Computed values

formula, symmetry, case, functional, result
RuAl, Pm-3m, "step along [1-11] on the (110) surface, unreconstructed, one layer high, from the vicinal (3 2 -1) surface with terraces 6.1 Å wide, for the Al atom with 10 neighbours within 3.09 Å", GGA-PBEsol, outward displacement from the bulk position normal to the vicinal surface -0.04 Å; mean signed deviation of bond lengths from their bulk values -0.8 %
Cu, "Fm-3m, No. 225", "kink in a densely packed, square-faceted step of type A on the (111) facet, no reconstruction, (659) vicinal surface with 8.3 Å wide terraces and a kink-kink distance of 8.8 Å, average for 9-fold coordinated Cu atoms (neighbors within 3.03 Å)", GGA-PBEsol, outward displacement from the bulk position normal to the vicinal surface -0.03 Å; mean signed deviation of bond lengths from their bulk values -0.7 %; occupied d-band center relative to the Fermi level -2.59 eV